Computed values

At the r2SCAN meta-GGA level, Bi1 Sc4 Te3 in Cmmm shows a lattice constant a of 8.372 Å, a lattice constant b of 11.84 Å, a lattice constant c of 4.181 Å, a density of 6.184 g/cm³, a mean distance to the nearest neighbour of 2.957 Å and a mean distance from Sc to its 6 nearest neighbours of 2.959 Å.
According to r2SCAN meta-GGA, a Fe$_{\mathrm{Ni}}$ center in Al6 Cu1 Ni2 Pt3 in P2/m (sublattice concentration 1/4) (remark: doubtful: it includes the strain energy of another functional's geometry) has a substitution energy of 0.7 eV.
At the DFT (PBEsol) level, a (10-10)-oriented surface of Co2 Ru1 Sc3 Sn3 in P-62m (6.4 Å thick layer) shows a mean distance to the nearest neighbour of 2.602 Å, a distance between the film's outermost nuclei of 4.810 Å and a shortest distance between two atoms of 2.537 Å.
According to HSE06 hybrid DFT, Al1 In8 in I4/mmm (remark: doubtful) has a density of states within about 0.2 eV of the Fermi level of 0.378 states/eV per atom.